## trigonal Zn3CdO4 (P3m1, trigonal)
r²SCAN results
formation enthalpy: -1.48 eV atom⁻¹